Simulation summary

Q: What does PBE+D3(BJ) give for In4AlGaSe3S3 [Cm] (biaxially strained by -1% in the (001) plane)?
A: The a is 11.17 Å, the length of lattice vector b is 3.864 Å, the unit-cell parameter c is 14.07 Å, the ρ is 5.194 g/cm^3, the avg. NN distance rNN is 2.536 Å and the minimum first-shell distance around Se is 2.646 Å.

Q: What does GGA-PBE give for HfSnS4 [Imma]?
A: The ρ is 4.868 g/cm^3, the avg. NN distance rNN is 2.570 Å, the a is 7.339 Å, the length of lattice vector b is 7.436 Å, the unit-cell parameter c is 10.64 Å and the mean bond length between the Hf site and its 6 nearest neighbours is 2.573 Å.

Task: estimate the GGA-PBEsol result for InAlSb2 [P3m1].
Answer: lowest zone-centre optic mode frequency (negative when imaginary) 34.24 cm^-1

Q: What does GGA-PBE give for HfTi2SiO8 [C2/m] (biaxially strained by +1% in the (001) plane)?
A: The longest center-to-vertex distance in the Si coordination polyhedron is 1.924 Å and the strain component in the direction normal to (001) is -1.077 %.

Task: estimate the MACE-MPA-0+D3(BJ) (machine-learned potential) result for CaZnO2 [P-4m2] (+1.5% biaxial strain parallel to (001), zero out-of-plane strain).
Answer: lowest zone-centre optic mode frequency (negative when imaginary) 164.5 cm^-1

Task: estimate the HSE result for MnS [I-4m2].
Answer: calculated energy gap 3.27 eV

Task: estimate the LDA (VWN) result for Mo3AlC2 MAX phase (biaxially strained by +2.4% in the (0001) plane).
Answer: calculated energy gap 0.00 eV

Task: estimate the GGA-PBE result for NaCuAs [P63/mmc] (in the NaAgAs lattice) (remark: doubtful).
Answer: density of states within about 0.2 eV of the Fermi energy 0.494 states/eV per atom

Task: estimate the DFT-LDA result for ilmenite TiFeO3 [R-3] (biaxially strained by +1.2% in the (0001) plane).
Answer: density of states within about 0.2 eV of the Fermi energy 0.362 states/eV per atom, near-EF spin polarization -100 %, maximum site-projected spin moment 3.666 μB, total energy per atom referenced to zero strain 3.386 meV per atom and ⟨σ∥⟩ (tension positive) 4.597 GPa
In experiments on unstrained TiFeO3 (ilmenite, R-3), the ordered moment is 4 μB (for Fe).

Q: What does SevenNet-l3i5 (machine-learned potential) give for monoclinic Nb6C5 (biaxially strained by +1.2% in the (001) plane)?
A: The total energy per atom referenced to zero strain is 3.853 meV per atom and the ⟨σ∥⟩ (tension positive) is 4.125 GPa.

Q: What does r²SCAN give for BiAl3O6 [Cm] (remark: doubtful: it includes the strain energy of another functional's geometry)?
A: The ΔEf is -2.54 eV atom⁻¹.

Q: What does GGA-PBEsol give for ScInAl2N4 [I-4] (biaxially strained by -3% in the (001) plane)?
A: The strain component in the direction normal to (001) is 3.959 %.